First-principles data

r2SCAN+U run on Cs2NiPu3O12 (space group No. 2) finished: net magnetization = 0.33 μB per atom